## NbW3S4Te4 (Pm)
PBE+D3(BJ) results
formation energy: -0.5 eV per atom